First-principles data

formula & symmetry & theory & result \\
\hline
monoclinic KTlZnCl4 & P21/m & r2SCAN+rVV10 & distance to the next valence band 0.00 eV \\
orthorhombic Sr2Ca5Sn3N2 & Cmmm & r2SCAN & sunlight absorbed by an opaque piece 62 %; daylight through a 10 nm film 35 %; width of hyperbolic range 0.00 eV; mean interband ε2 from 800 to 2500 nm 6.6 \\
orthorhombic CaBi2NbO8 & Cmmm & r2SCAN & resistivity times mean free path along worst axis 169 ×10⁻¹⁶ Ω m² \\
V6Mo & C2/m & r2SCAN & bulk modulus 156 GPa \\
orthorhombic BaLa3Ru & Pmmm & r2SCAN & reflectance (450 nm) 51 %; reflectance (550 nm) 52 %; reflectance (633 nm) 53 %; reflectance (650 nm) 53 % \\
ScNiPtIn & F-43m & r2SCAN & states at the Fermi level per eV per atom of its element (Sc 3d) 0.43; states at the Fermi level per eV per atom of its element (Ni 3d) 0.60; states at the Fermi level per eV per atom of its element (Pt 5d) 0.24; states at the Fermi level per eV per atom of its element (In 5s) 0.045; states at the Fermi level per eV per atom of its element (In 5p) 0.32 \\
tetragonal Pt6CuAl & P4/mmm & r2SCAN & states at the Fermi level 0.95 per eV per atom \\
orthorhombic NaCuNpSe3 & Cmcm & HSE06 & calculated band gap 1.76 eV \\
cubic RbLi3U4S12 & Im-3 & HSE06 & calculated band gap 2.21 eV \\
monoclinic Ta4Nb3Au2 & C2/m & r2SCAN & states at the Fermi level 0.84 per eV per atom \\
rhombohedral YRh4O8 & R-3m & r2SCAN & reflectance (450 nm) 28 %; reflectance (550 nm) 25 %; reflectance (633 nm) 21 %; reflectance (650 nm) 21 % \\
orthorhombic osmium oxide pentafluoride & Pnma & r2SCAN+rVV10 & Curie Weiss temperature 3.1 K \\